DFT results

Formula & Case & Method & Remark & Adsorption energy E$_{ads}$ (negative = exothermic) [eV] \\
\hline
Al(NMe2)3 adsorbed on α-cristobalite SiO2(101) with 4.9 single silanols per nm² & coverage 0.61 × 10¹⁴ cm⁻², molecular state & RPBE-D3//r2SCAN+rVV10 & the same calculation in r2SCAN+rVV10 missed its lab check; counts from the monomer, though the vapour can be largely dimers; at best metastable, as a reacted form is lower in r2SCAN+rVV10 & -1.32 \\